First-principles data

With r²SCAN+rVV10, we obtain for Sc<sub>2</sub>TiIr<sub>5</sub>B<sub>2</sub> (P4/mbm) a mean atomic volume of 13.5 Å3/atom.